Calculated properties

Calculations on a (11-20)-oriented surface of Li2TaNbO6 (R-3, No. 148) (t_film = 5.2 Å) with revPBE (remark: doubtful: the cells may differ in a second way, such as a distortion that only some of them made, so their differences needn't come from the stated change) yield an EA of 2.79 eV.